An O atom (neighbours In at 2.07 Å (which has 5 O), In at 2.07 Å (5 O), In at 2.15 Å (6 O)) in a-InGaZnO (In:Ga:Zn = 10:1:1) (quenched structure 6 without defects, reorganized into a lower-energy form, spectrum broadened by 1 eV, energy scale aligned using the measured ZnO peak) was studied in r2SCAN with a full core hole (remark: not checked against measurements; a learned potential made the glass), where its cross section at the 1st of 4 maxima in the O K-edge NEXAFS spectrum equals 0.98 Mb, its cross section at the 2nd of 4 maxima in the O K-edge NEXAFS equals 0.61 Mb, its O K-edge absorption cross section at the 3rd of 4 peaks equals 0.69 Mb and its σ$_{peak}$ (O K-edge, peak 4 of 4) equals 0.34 Mb. Within DD-r2SCAN, a zinc-for-gallium substitution in beta-Ga$_{2}$O$_{3}$ (Ga site, CN = 4 (O), d$_{avg}$ = 1.84 Å, M = 1 μB (q = 0), 0 μB (q = -1), metastable at q = -1) is found to have a generalised configuration coordinate offset ΔQ between the 0 and -1 charge states of 2.84 amu^½ Å and a maximum ionic displacement between the 0 and -1 charge states of 0.21 Å. The recoil ejection of InF from the surface of initially bare amorphous InGaZnO4, then modified (O replaced by 2 F: 7.7 per nm²) (kick along the outward normal to the group InF as a whole with ligands that it shared with its neighbours, which has 2 In-O, 3 In-F and 1 F-Zn bonds to the surface and whose In lies 1.78 Å below the highest atom, 1.16 nm² cell at 0 K) was studied in DFT (r2SCAN) (remark: a learned potential made the glass), where its mean In-O bond length between it and the substrate before the kick equals 2.14 Å, its mean In-F bond length between it and the substrate before the kick equals 2.20 Å, its pre-kick F-Zn surface-attachment bond length equals 2.05 Å, its length of the group's internal In-F bond before the kick equals 2.06 Å, its pre-recoil total Bader charge of the fragment equals 1.36 e and its pre-recoil Bader charge Q$_{B}$ of the In that receives the kick equals 2.09 e. Within ωB97M-V/SMD//B3LYP-D4, the aqueous cleavage of the Ge-Si bond of Ge(SiH3)2(OH)-SiH3 (a cluster model of SiGe) by NH2O⁻ (3 further explicit waters, etchant at 1 mol/L, associative path) (remark: this method missed its lab check) is found to have a ΔG$_{RC}$ relative to isolated reactants (T = 25 °C) of 2.0 kJ/mol, a relative Gibbs energy of TS1 (Ge-O bond forming and H transfer, 25 °C, separated reactants taken as zero) of 15.4 kJ/mol, a relative free energy ΔG of the adduct IM1 at 25 °C (separated reactants taken as zero) of 8.3 kJ/mol, a Gibbs energy of the 2nd intermediate with respect to the infinitely separated reactants at 25 °C (bond ruptured, new group attached to the centre) of 71.2 kJ/mol, a relative Gibbs energy of the third transition state (hydrogen transfer, 25 °C, separated reactants = 0) of 85.0 kJ/mol and a ΔG$_{PC}$ relative to isolated reactants (T = 25 °C) of -4.2 kJ/mol. An ordered monolayer of the thiol C18H38S (R-SH → RS* + H*, R = octadecyl, H* on a surface anion) on bare α-Al2O3(0001) (3.41 molecules per nm², 2 per cell) was studied in BEEF-vdW on rev-vdW-DF2 geometries (remark: not checked against measurements), where its per-molecule reaction energy ΔE$_{r}$ (from the uncoated surface and gaseous reactant, ΔE$_{r}$ < 0 favorable) equals -2.40 eV. Within a mean-field microkinetic model on r2SCAN+rVV10//rev-vdW-DF2 (worse than guessing on published processes), thermal atomic layer deposition of Rh on Rh(100) using [RhCl(CO)$_{2}$]2 and O$_{3}$ (doses: 10 Pa for 2 s then 100 Pa for 10 s, with 5 s purges) (remark: this model missed its lab check; the model has no sink for the precursor's carbon, so any that stays limits growth; no sign that the precursor is stable; saturation is unsure, as dense layers rebuild the surface) is found to have a high-temperature end of the ALD window for a scan from 50 to 400 °C of 300 °C. Within DFT (r2SCAN), the gallium-tin pair (Ga$_{Si}$–Sn$_{Si}$) in diamond cubic Si (most favourable atomic arrangement for each defect charge) (remark: the pair may not be bound) is found to have a (0/1-) charge transition level above the VBM of 0.08 eV, a dε(0/-1)/dP, referenced to the VBM of -2 meV/GPa and a pressure coefficient of E$_{C}$ − ε(0/-1) of -16 meV/GPa. Within PBE0-D3(BJ)//ωB97X-D3(BJ), a reaction intermediate of BBr$_{3}$ + TiCl$_{4}$ → BBr$_{2}$Cl + TiBrCl$_{3}$ (ligand exchange, gas phase) (singlet state, old and new bonds both present) (remark: not checked against measurements) is found to have a H − H(separated reactants) at 298 K of 9.9 kJ/mol. Within optB88-vdW on rev-vdW-DF2 geometries, an ordered monolayer of the alcohol C10H5F17O (R-OH → RO* + ½ H2, R = 1H,1H,2H,2H-perfluorodecyl) on bare Cu(100) (2.25 molecules per nm², 1 per cell) (remark: this kind of calculation missed its lab check; such changes were mostly too negative; noisy by about 0.05 eV) is found to have a work function change upon coating of -0.50 eV. Within r2SCAN+rVV10 on r2SCAN geometries, Sn_i in amorphous Zr$_{2}$Al$_{2}$O$_{7}$ (mean of per-cell minimum-energy sites) (remark: not checked against measurements; a learned potential made the glass; charge or spin leaves the guest in some cells; a charge between them is left out, as it didn't stay on the guest) is found to have a (2+/0) charge transition level above the VBM of 3.19 eV. the elementary step CH$_{3}$CH$_{2}$OH* + Cl* ⟶ CH$_{3}$CH$_{2}$O* + HCl* on Cl-precovered Ir(111) at 7.8 Cl per nm² (1.03 nm² of surface per periodic cell) was studied in harmonic transition-state theory on r2SCAN+rVV10//rev-vdW-DF2 (remark: the same calculation in rev-vdW-DF2 missed its lab check on clean surfaces' barriers; the layer rearranges into a higher form than its reference, and a lower one may exist; the barrier may be too high, as the path starts above the reactants' lowest state; the search may have missed a lower arrangement of the layer), where its log10(k$_{f}$/s⁻¹) at 200 °C, per site at unit coverages equals -3.0, its log10(k$_{f}$/s⁻¹) at 300 °C, per site at unit coverages equals -0.2, its log10(k$_{f}$/s⁻¹) at 400 °C, per site at unit coverages equals 1.7 and its log10 of the backward rate constant in site⁻¹ s⁻¹ at 300 °C and unit coverages equals 7.7. An O atom (neighbours Ga at 1.83 Å (which has 4 O), Ga at 1.85 Å (5 O), Zn at 1.97 Å (4 O), Ga at 2.31 Å (4 O); 3.03 Å from the defect) at an O vacancy (charge 0; the missing O was bonded to 1 In and 2 Ga; nearest metals Ga at 1.5 Å, Ga at 1.6 Å, In at 2.3 Å, Zn at 2.9 Å and Zn at 2.9 Å) in a-InGaZnO (In:Ga:Zn = 1:2:1) was studied in LAK ΔSCF on r2SCAN geometries (remark: not checked against measurements; a learned potential made the glass), where its ΔBE(O 1s) relative to the O mean in the defect-free film equals -0.06 eV.